Simulation summary

| Compound | Symmetry | Theory | Largest local moment [Bohr magnetons] | Saturation magnetization [T] | Fermi-level spin polarization magnitude [%] | Ferromagnetic stabilization energy relative to the lowest competing magnetic order [meV per magnetic atom] |
|---|---|---|---|---|---|---|
| Co₄Fe₃Si | Im3̄m | DFT-r2SCAN | 3.11 | 2.02 | 10 | 197 |